rev-vdW-DF2 gives the reaction Mo((CH3)3CN)2Cl2* + SiH3* → Mo((CH3)3CN)2Cl* + SiH3Cl* on Mo(110) (remark: this method missed its lab check; only an estimate, as no saddle converged; the top lies below the separated reactants or products) an activation barrier from the separately adsorbed reactants of 0.77 eV.
optB88-vdW//rev-vdW-DF2 gives the reaction cyclo[C(C(C)(CH3))CHCC(C)CHCH]* + O* → cyclo[C(C(C)(CH2))CHCC(C)CHCH]* + OH* on Ru(10-11) (remark: the same calculation in rev-vdW-DF2 missed its lab check) an activation barrier from the separately adsorbed reactants of 1.66 eV.
rev-vdW-DF2 predicts that Me-amd* + HCOOH* → HMe-amd* + HCOO* on the Rh(111) surface (HMe-amd: N,N'-dimethylacetamidine, Me-amd: N,N'-dimethylacetamidinate) (remark: this method missed its lab check) has an activation barrier from the separately adsorbed reactants of 0.29 eV.
optB88-vdW//rev-vdW-DF2 gives the reaction Ir(MeCp)(cod)* + O* → Ir(MeCp)* + cyclo[CH(O)CH2CH2CHCHCH2CH2CH]* on Ir(211) (cod: 1,5-cyclooctadiene) (remark: the same calculation in rev-vdW-DF2 missed its lab check; a much lower path may exist) an activation barrier from the separately adsorbed reactants of 2.96 eV.